First-principles data

| Crystal | Symmetry | Method | Result |
|---|---|---|---|
| ordered Sn₀.₇₅Ge₀.₂₅O | P2/c | DFT-HSE06 | calculated band gap 0.00 eV |
| Na2ZnSnS4 | I-42m | PET-MAD-S 1.6 (machine-learned potential) | lowest optical phonon at the zone centre (negative if imaginary) 78.17 cm⁻¹ |